* monoclinic Cu3Zn2 intermetallic (space group C2/m): r²SCAN elastic tensor component C46 -8.6 GPa
* orthorhombic scandium rhodium silicide Sc3Rh4Si4 (space group Immm): r²SCAN elastic tensor component C11 231 GPa, elastic tensor component C12 128 GPa, elastic tensor component C13 126 GPa, elastic tensor component C22 298 GPa, elastic tensor component C23 99.5 GPa, elastic tensor component C33 309 GPa